First-principles data

Formula & Case & Theory & Remark & Result \\
\hline
the reaction Mo((CH3)3CN)Cl* → MoCl* + (CH3)3CN* on Mo(110) & - & rev-vdW-DF2 & this method puts whole depositions too far uphill & ΔrE for separately adsorbed species -0.09 eV \\
reaction Ta(N(CH3)2)4(NH3)* → Ta(N(CH3)2)4* + NH3* on N-terminated ε-TaN(10-11) & - & r²SCAN+rVV10//rev-vdW-DF2 & this method puts whole depositions too far uphill & ΔrE for separately adsorbed species -1.79 eV \\
cyclo[CH2CH2CH2CH2CH2CH]* to cyclo[CH2CH2CH2CH2CHCH]* + H* over Si-terminated C54-TiSi2(111) & - & optB88-vdW//rev-vdW-DF2 & not checked against measurements & ΔrE for separately adsorbed species 0.40 eV \\
surface reaction H2O_ads → OH_ads + H_ads on single-crystal Rh(111) & - & r²SCAN+rVV10//rev-vdW-DF2 & not checked against measurements; the slab's lower magnetic state isn't used & ΔrE for separately adsorbed species -0.17 eV \\
Si0.5Ge0.5(100) 2×1 with a single Cl bonded to each dimer atom & etch step (*Si)SiCl3 + *Ge-Cl → *Si-*Ge + SiCl4(g), where the two that stay were already bonded before the step (SiCl4 leaving, with a neighbour's Cl; once the site has reacted with 2 HCl), surface unit cell of 1.22 nm² & HSE06-D3(BJ)//r²SCAN+rVV10 with a ωB97M-V cluster correction & not checked against measurements; includes the strain of a crowded layer; one random arrangement of the alloy & reaction energy to the adsorbed products, before desorption 0.32 eV \\
bare Ru(0001) & reaction RuCpEt(CO)2 → C9H9O2Ru* + H* (by C-H scission; RuCpEt(CO)2 = dicarbonyl(cyclopentadienyl)(ethyl)ruthenium) at a full inhibitor layer of bis(dimethylamino)dimethylsilane (bound by SiMe2(NMe2)2 → SiC6H17N2* + ½ H2; 1.9 per nm²), 1.57 nm² cell & r²SCAN+rVV10 & not checked against measurements; the inhibitors move aside, over an unknown barrier & energy of the adsorbed products relative to the separated reactants -0.46 eV \\
reaction of adsorbed CoCl2 with adsorbed Si to form adsorbed CoCl and adsorbed SiCl on the Si-terminated (111) facet of CoSi2 & - & optB88-vdW//rev-vdW-DF2 & this method puts whole depositions too far uphill & ΔrE for separately adsorbed species -0.29 eV \\
the reaction CH2CCH2* + O* → CH2CCH* + OH* on Ir(211) & - & RPBE//rev-vdW-DF2 & not checked against measurements & ΔrE for separately adsorbed species 0.09 eV \\
otherwise H-covered Si(001)-2×1 & reaction CH3* + H* → CH4(g) (recombinative desorption) at the two atoms of one dimer (Si-CH3 and Si-H), 2.36 nm² cell & rev-vdW-DF2//r²SCAN+rVV10 & not checked against measurements & energy of reaction to the separated products 1.78 eV; reaction energy to the adsorbed products, before desorption 1.63 eV; energy needed to release the adsorbed product into the gas phase 0.16 eV \\
dissociation step *CH3CO → *CH3 + *CO on the (0001) facet of Co & - & optB88-vdW//rev-vdW-DF2 & not checked against measurements & ΔrE for separately adsorbed species -0.51 eV \\
amorphous HfO2 film surface with an areal OH density of 6.7/nm² & reaction O-H* + HfCp(NMe2)3 → O-Hf(C5H5)(NMe2)2* + HNMe2 (HfCp(NMe2)3 = (cyclopentadienyl)tris(dimethylamido)hafnium) at a full inhibitor layer of iodoethane (bound by EtI → C2H5* + I*; 1.7 per nm²), 1.19 nm² surface unit cell & rev-vdW-DF2//r²SCAN+rVV10 & not checked against measurements; one patch of a glass that a learned potential made & energy of the separated products relative to the separated reactants -0.85 eV \\
dissociation step SiH2CH3(a) → CH3(a) + SiH2(a) on the Si-terminated (10-11) slab of hexagonal MoSi2 & - & r²SCAN+rVV10//rev-vdW-DF2 & not checked against measurements & ΔrE for separately adsorbed species -0.20 eV \\
AlN(0001), with NH2 on three in four of the top Al atoms and NH3 on the rest & reaction NH2* + aniline → NHPh* + NH3, 1.00 nm² cell & optB88-vdW//r²SCAN+rVV10 & not checked against measurements; other bonds change too; the polar slab has an unscreened field & energy of the separated products relative to the separated reactants 0.31 eV; energy cost of desorbing the volatile by-product 0.36 eV \\
surface step N2H4* + Cl* → NH2NH* + HCl* on the (111) face of nickel & - & RPBE//rev-vdW-DF2 & not checked against measurements & ΔrE for separately adsorbed species 1.05 eV \\
H-covered InN(0001) surface with (2×2) periodicity and N adatoms & reaction H* + H* → H2(g) (recombinative desorption) at an adatom and the nearest rest atom (N-H and In-H), surface cell area 1.30 nm² & RPBE//r²SCAN+rVV10 & not checked against measurements & reaction energy to the adsorbed products, before desorption 2.16 eV \\
Ta(110) with 4.9 Cl per nm² on its terrace & etch step *TaCl3 + *Cl → TaCl4(g) (the Ta is an adatom, and takes Cl from the terrace), 1.23 nm² cell & rev-vdW-DF2//r²SCAN+rVV10 & not checked against measurements & ΔEr to the lowest-energy adsorbed product found 0.20 eV \\
amorphous Si3N4 with 4.3 NH2 and 4.3 NH per nm² & reaction N-H* + SiH3(NiPr2) → N-SiH3* + HNiPr2 (SiH3(NiPr2) = (diisopropylamino)silane), 1.16 nm² cell & rev-vdW-DF2//r²SCAN+rVV10 & not checked against measurements; its edge-sharing tetrahedra may be unusually reactive; one patch of a glass that a learned potential made; the slab has a lower form & energy of the adsorbed products relative to the separated reactants -0.82 eV; energy of the separated products relative to the separated reactants -0.48 eV; energy cost of desorbing the volatile by-product 0.34 eV \\
amorphous InGaZnO4 film surface with an areal OH density of 6.9/nm² & reaction O-H* + HfCl4 → O-HfCl3* + HCl at a full inhibitor layer of aniline (bound by aniline + OH* → C6H6N* + H2O; 4.3 per nm²), less one molecule per cell,, 1.16 nm² surface unit cell & optB88-vdW//r²SCAN+rVV10 & not checked against measurements; one patch of a glass that a learned potential made; the slab has a lower form & energy of the separated products relative to the separated reactants -0.42 eV \\
hydrogenated amorphous silicon carbonitride (a-SiCN:H, 39 at.% H, Si36N22C28H54 cell) & reaction Si-N + HCl → Si-Cl + H-N of one molecule with one Si-N bond, at one reaction site screened for a low transition-state energy, with a 1.77 Å bond, first shell of attacked Si: 2 N and 2 C, of leaving N: 1 H and 2 Si at 116° and 118° from that bond & rev-vdW-DF2 on r²SCAN+rVV10 geometries & the same calculation in r2SCAN+rVV10 missed its lab check on reaction energies; the glass is a bond-switching model; the molecule falls apart with no barrier; the attacked bond doesn't fully break & reaction energy ΔE referenced to the isolated molecule and the bare glass, negative if favorable -0.82 eV \\
reaction Ru(acac)3* + H* → Ru(acac)2* + Hacac* on Ru/Si-terminated CsCl-type RuSi(110) & Hacac: acetylacetone (enol), acac: acetylacetonate & rev-vdW-DF2 & this method puts whole depositions too far uphill & ΔrE for separately adsorbed species -1.37 eV \\
Cl-terminated Ge(111) & reaction SiH3(g) + Cl* → SiH3Cl(g) (abstraction by a radical) at a surface Ge atom, surface cell area 1.25 nm² & r²SCAN+rVV10 & not checked against measurements; its electronic state is in doubt & energy of the adsorbed products relative to the separated reactants, before desorption -1.36 eV; energy needed to release the adsorbed product into the gas phase 0.31 eV \\
hydroxylated m-ZrO2(-111) with 4.5 × 10¹⁴ bridging OH/cm² & reaction O-H* + HfCl4 → O-HfCl3* + HCl at a full inhibitor layer of butanethiol (bound by BuSH + OH* → C4H9S* + H2O; 3.0 per nm²), 1.33 nm² surface unit cell & HSE06-D3(BJ)//r²SCAN+rVV10 & not checked against measurements & energy of the separated products relative to the separated reactants -1.40 eV \\
elementary step SiHI3* + * → SiI3* + H* on Mo3Si(110) with Si termination & - & r²SCAN+rVV10//rev-vdW-DF2 & not checked against measurements & ΔrE for separately adsorbed species -0.14 eV \\
CH3OH* → CH3* + OH* on Si-terminated RhSi(011) (MnP-type, b < a < c) & - & rev-vdW-DF2 & not checked against measurements & ΔrE for separately adsorbed species -1.67 eV \\
clean TiN (100) facet & reaction RuCp2 → C10H9Ru* + H* (by C-H scission, on the surface's metal atoms; RuCp2 = bis(cyclopentadienyl)ruthenium) at a full inhibitor layer of aniline (bound by aniline → C6H6N* + ½ H2; 4.5 per nm²), less one molecule per cell,, 1.78 nm² surface unit cell & r²SCAN+rVV10 & not checked against measurements; other bonds change too & energy of the adsorbed products relative to the separated reactants -0.21 eV \\
the reaction Ta(CH3C(CH2)CH3)Cl4* → TaCl4* + CH3C(CH2)CH3* on Al-terminated Al3Ta(110) & - & r²SCAN+rVV10//rev-vdW-DF2 & this method puts whole depositions too far uphill; the program warned about an electronic state & ΔrE for separately adsorbed species -0.91 eV \\
a-Al2O3 with a surface fluorine concentration of 7.2 at./nm² & etch step *AlF + HF(g) → *AlF-F + H (on 1 O) (HF splitting its H-F bond), at a site with one Al that starts bonded to F at 1.78, O at 1.80, O at 1.88, O at 1.88 and O at 1.88 Å, 1.11 nm² cell & RPBE//r²SCAN+rVV10 & not checked against measurements; a surface atom is also pulled from its site; one patch of a glass that a learned potential made; one site of one small amorphous model; the surface is metastable, as it has a lower form & E_rxn (product minus isolated reactants) -1.26 eV \\
amorphous SiO2 film surface with an areal OH density of 4.1/nm² & reaction O-H* + IMe → O* and (IMe·H)* (IMe = 1,3-dimethylimidazol-2-ylidene), 1.45 nm² surface unit cell & ωB97M-V//r²SCAN+rVV10 & not checked against measurements; one patch of a glass that a learned potential made; the reference surface relaxed to a lower form; the slab has a lower form & energy of the adsorbed products relative to the separated reactants -2.01 eV \\
C2H5* → CH3CH* + H* on the Al-terminated θ-CuAl2(001) surface & - & rev-vdW-DF2 & not checked against measurements & ΔrE for separately adsorbed species 0.09 eV \\
reaction NHNH* → 2 NH* on Mo/N-terminated β-Mo2N(001) & - & rev-vdW-DF2 & not checked against measurements & ΔrE for separately adsorbed species -1.37 eV \\
bond-breaking step that turns adsorbed CH3I into adsorbed CH3 plus iodine adatom on Ni/Si-terminated NiSi(111) & - & optB88-vdW//rev-vdW-DF2 & not checked against measurements & ΔrE for separately adsorbed species -2.19 eV \\
a-WO3 with 4.1 OH/nm² (W native oxide model) & reaction O-H* + MoO2Cl2 → O-MoO2Cl* + HCl at a full inhibitor layer of acetic acid (bound by AcOH + OH* → C2H3O2* + H2O; 3.4 per nm²), less one molecule per cell,, 1.46 nm² surface unit cell & ωB97M-V//r²SCAN+rVV10 & not checked against measurements; a structure isn't fully relaxed; one patch of a glass that a learned potential made & energy of the separated products relative to the separated reactants -0.09 eV \\